Task: estimate the HSE06 result for chromium(III) vanadate-III.
Answer: theoretical Eg (direct) 3.96 eV

Task: estimate the RPBE result for the (102) surface of Zr3Pt4Sb4 (I-42m) (slab: large).
Answer: *CO adsorption energy ΔE from RPBE -1.215 eV

Q: What does r2SCAN give for the (111) surface plane of CaF2-type platinum dialuminide?
A: The vacuum work function is 4.19 eV.

Task: estimate the r2SCAN+rVV10 result for InGaAsP (No. 160).
Answer: calculated density 5.03 g/cm³, E_compound − E_competing phases 88 meV atom⁻¹ and atomisation energy per atom 3.42 eV atom⁻¹